Simulation summary

Formula & Space group & Functional & Result \\
\hline
La3NiO & Pnma & r²SCAN & volume per atom 23.5 Å3/atom \\
hexagonal Ca$_{6}$LaPt$_{3}$ & #186 & r²SCAN, from the optical spectrum & free-carrier plasma energy 1.84 eV \\
trigonal Cu$_{2}$ZnAl & #164 & r²SCAN & r2SCAN square-wire resistivity ρ (w = 8 nm, T = 300 K) 15.0 micro-ohm cm \\
rhombohedral Sr$_{4}$CdSi$_{7}$ & #146 & r²SCAN & bulk modulus B 57 GPa \\